Calculated properties

compound	symmetry	functional	result
orthorhombic rubidium lithium uranium selenide RbLiUSe3	Cmcm, #63	r²SCAN+rVV10	mean energy of the filled selenium 4p states measured from the valence band edge -2.25 eV
rhombohedral intermetallic CaMg3Ni8	R3m, #160	r2SCAN	minimum Ni–Ni interatomic distance 2.39 Å; Mg–Ni nearest-neighbor distance 2.74 Å; Ca–Ni nearest-neighbor distance 2.84 Å